Within PBEsol, Cu substituting for Al at the metastable form of the coincidence interface of RuAl(110) with O-terminated α-quartz SiO2(0001) (one impurity atom per 1.26 nm², near-coincidence match of 10:6 surface cells, in-plane rotation 0°, misfit accommodated by straining SiO₂ 1.1% and -1%) (remark: not checked against measurements; an idealized interface, with no sites tried inside the SiO2; the partner has distorted; the clean interface may be only metastable; the interface was relaxed in a higher electronic state) is found to have an energy of the solute at its most stable segregation site minus that on a substitutional site in bulk RuAl of -0.50 eV.

Within RPBE, Mo substituting for Al at the Σ5 (310)[001] symmetric tilt grain boundary in RuAl with the CsCl structure (one impurity atom per 0.84 nm²) (remark: not checked against measurements) is found to have an energy of the solute at its most stable segregation site minus that on a substitutional site in bulk RuAl of 0.35 eV.

Within r2SCAN, P substituting for Ru at the RuAl(110)/Ti-terminated TiN(111) coincidence interface (substitutional at the most loosely packed Ru site, 1.64 nm² per solute, 13:21 supercell matching, rotation 11.3°, in-plane strain in TiN of 1.7% and -1.2%) (remark: not checked against measurements; an idealized interface, with no sites tried inside the TiN; a lower, rearranged form isn't counted) is found to have an E_seg vs. substitutional solute in bulk RuAl (E_seg < 0: segregation favored) of -0.65 eV.

substitutional P on Al sites at the RuAl(110)/3C-SiC(111) interface (Si-terminated SiC) (one impurity atom per 1.64 nm², near-coincidence match of 13:20 surface cells, in-plane rotation 16.1°, misfit accommodated by straining SiC 0.8% and -1.3%) was studied in r2SCAN (remark: not checked against measurements; an idealized interface, with no sites tried inside the SiC; the host has moments that may be an artifact), where its energy of the solute at its most stable segregation site minus that on a substitutional site in bulk RuAl equals -0.52 eV.